Calculated properties

| compound | symmetry | case | method | remark | result |
|---|---|---|---|---|---|
| removal of one chlorine atom from an isolated CCl₃O molecule to leave COCl₂ | - | parent molecule: trichloromethoxy radical | B2GP-PLYP-D3(BJ)//ωB97X-D3(BJ) | not checked against measurements | bond strength (BDE, 0 K) -0.82 eV |
| removal of one hydrogen atom from an isolated CHFI₂ molecule to leave CFI₂ | - | - | r2SCAN-D4//ωB97X-D3(BJ) | not checked against measurements | bond strength (BDE, 0 K) 3.76 eV |
| hexagonal cobalt (Co) | P6₃/mmc, no. 194 | constant hydrostatic P = 4 GPa, tension ∥ [21̄1̄0], other σ_ij relaxed, σ and ε referenced to the state under P alone | GGA-PBEsol | - | separation of the neighboring cobalt atoms pulled apart most under tensile loading to 0% strain 2.445 Å; separation of the neighboring cobalt atoms pulled apart most under tensile loading to 1% strain 2.469 Å; separation of the neighboring cobalt atoms pulled apart most under tensile loading to 2.5% strain 2.506 Å; separation of the neighboring cobalt atoms pulled apart most under tensile loading to 5% strain 2.567 Å; separation of the neighboring cobalt atoms pulled apart most under tensile loading to 6.2% strain 2.598 Å; separation of the neighboring cobalt atoms pulled apart most under tensile loading to 7.5% strain 2.628 Å |
| am-InGaZnO₄ | - | O atom (bonded to 2 In, 1 Ga and 1 Zn; 3.01 Å from the defect) at interstitial H (charge +1; as a hydroxyl; nearest metals Ga at 2.6 Å, In at 2.6 Å, Zn at 2.6 Å, Zn at 2.9 Å and Ga at 3.2 Å) | r²SCAN | such values missed their lab check; a learned potential made the glass; includes a lasting rearrangement of the glass; the sign means little, as η is near 1 | ¹⁷O NMR quadrupolar coupling parameter C_Q 3.91 MHz; EFG asymmetry parameter η 1 |
| diamond cubic silicon | Fd3̄m, no. 227 | Be substitutional, overall spin moment 1 μB when the defect charge is -1, 0 μB when it is -2 | HISS | - | configuration coordinate displacement ΔQ for the -1/-2 transition 1.23 amu^½ Å; largest atomic displacement between the -1 and -2 charge states 0.13 Å |
| clean amorphous HfO₂ surface | - | ligand transfer O* + SO2Cl2 → O-SO2Cl* + Cl*, which hands Cl to a top Hf atom (originally bonded to 5 O), cell area 1.19 nm² | r2SCAN+rVV10 | one patch of a glass that a learned potential made | change in zero-point energy from the adsorbed state to the transition state -0.02 eV; change in zero-point energy from the separated reactants to the transition state 0.01 eV; change in zero-point energy on adsorption, before reaction 0.03 eV; ZPVE correction to ΔE_rxn (product relative to separated reactants) 0.06 eV |
| cubic AgAuZn₂ | Fm3̄m, no. 225 | monocrystalline, zero surface specularity, mean over crystallographic orientations | PBEsol + a Boltzmann size-effect model | not checked against measurements; its bulk resistivity comes from a calculation that missed its lab check | film resistivity ρ at t = 5 nm, T = 295 K 14.1 μΩ-cm; film resistivity ρ at t = 10 nm, T = 295 K 10.4 μΩ-cm; film resistivity ρ at t = 20 nm, T = 295 K 8.34 μΩ-cm; film resistivity ρ at t = 50 nm, T = 295 K 7.09 μΩ-cm |
| shandite-type Rh₃Pb₂S₂ | - | r2SCAN-optimized geometry | r2SCAN + Boltzmann transport with a constant relaxation time | this method missed its lab check on Hall coefficients for a constant mean free path | ordinary R_H at 295 K (H ∥ a, low-field limit, negative if electron-like) -5.86 ×10⁻¹⁰ m³/C; low-field ordinary Hall coefficient R_H at 295 K for B ∥ c -0.484 ×10⁻¹⁰ m³/C; 295 K ordinary Hall coeff. (low field, avg. over directions, − for electrons, + for holes) -4.07 ×10⁻¹⁰ m³/C |
| one Ir atom on a free-standing octahedral (1T) HfS₂ monolayer missing one S atom from its upper face | - | as adsorbed, incident from above, supercell with 47 atoms in the sheet | HSE06+rVV10 on r2SCAN+rVV10 geometries | - | highest occupied level relative to vacuum on the atom side -6.95 eV; bottom empty electronic level, measured from the vacuum level on the side where the atom sits -5.73 eV |
| coincidence interface of Ru(0001) with Ti-terminated TiN(111) | - | 16:13 heterointerface supercell, azimuthal angle 13.9°, misfit strain of 0.3% and 0.3% accommodated in TiN | r2SCAN+rVV10 | not checked against measurements; an idealized interface | work of cleaving inside the Ru, leaving its interfacial layer attached 5.74 J/m^2 |
| wurtzite zinc oxide | - | Sb substituting for Zn, defects of charge +3 at 1 × 10²⁰ cm⁻³, no scattering by free electrons or holes | r2SCAN + T-matrix and Boltzmann transport | this method missed its lab check on dopants that give free carriers; the defect's scattering is probably a little low; the change in the bonds probably reaches beyond the atoms calculated | avg. phonon-defect scattering rate (ΔIFC only, f = 1.5 THz) 45 ns⁻¹; avg. phonon-defect scattering rate (ΔIFC only, f = 2 THz) 55 ns⁻¹; avg. phonon-defect scattering rate (ΔIFC only, f = 3 THz) 100 ns⁻¹; avg. phonon-defect scattering rate (ΔIFC only, f = 4 THz) 89 ns⁻¹ |
| amorphous indium gallium zinc oxide (In:Ga:Zn = 2:1:3 in atomic ratio) with interstitial hydrogen | - | 162-atom supercell, sample 3, E_F at the CBM, referenced to ½H₂ | r²SCAN | a learned potential made the glass; not checked against measurements; includes a lasting rearrangement of the glass | ΔE_f of OH adjacent to two trapped electrons at its lowest-energy site (q = -1) 0.31 eV |
| a shorted capacitor of polar (Pca21) ZrO2 (001) between Ta-ended TaC(111) electrodes | - | 8 cation planes thick, rock-salt TaC strained to fit the film, abrupt single-domain model, polarization counted from cubic fluorite | TASK on r2SCAN+rVV10 geometries | not checked against measurements | internal electric field along the film normal (positive along the polarization) 3.6 MV/cm |
| asymmetric 46.4° grain boundary (12 -11 5)/(16 -3 -5) (Σ29) in fcc Rh | - | - | GGA-PBEsol | not checked against measurements | grain boundary energy 1.73 J/m^2 |
| cubic gold (Au) | Fm3̄m, no. 225 | migration of a substitutional Zn impurity atom into a neighboring V_Au, hop length 2.92 Å, hop vector (0, 0.5, 0.5) in units of the lattice vectors a, b, c | RPBE | not checked against measurements | energy barrier E_b 0.21 eV |
| an O vacancy holding one H in amorphous In-Ga oxide (In:Ga = 1:5) | - | charge 0, with H bonded to Ga at 1.57 Å, In at 2.10 Å, and 2.56 Å from the nearest O | r²SCAN | a learned potential made the glass | net atomic charge of H from Bader analysis -0.42 e |